Simulation summary

When orthorhombic Ba6AlIn3O12 (space group Amm2, #38) is calculated with DFT-LDA (remark: doubtful: it includes the strain energy of another functional's geometry), the ΔE_mix vs. I4/mmm Ba3In2O6 and I4/mmm Ba3Al2O6 is 5.444 meV per atom.